compound; system; method; remark; result
reaction Cu(cyclo[CCH2CH2CHCHCH2CH2CH])(hfac)* → Cu(hfac)* + cyclo[CCH2CH2CHCHCH2CH2CH]* on Al-terminated θ-CuAl2(001); hfac: hexafluoroacetylacetonate; rev-vdW-DF2; "this method puts whole depositions too far uphill; the surface itself rearranges"; reaction energy (each species adsorbed separately) -0.54 eV
InP:Ge (F-43m, N_Ge = 6.1×10²⁰ cm⁻³, 3.12% of P sites); periodic array of neutral dopants, at the undoped r2SCAN+rVV10 lattice, no spin-orbit coupling; TASK on r²SCAN geometries; not checked against measurements; "shift on doping of the lowest level into which the valence band edge splits -0.497 eV; spectral weight of the lowest level into which the valence band edge splits 15 %; shift on doping of the second-lowest level into which the valence band edge splits 0.192 eV; spectral weight of the second-lowest level into which the valence band edge splits 84 %"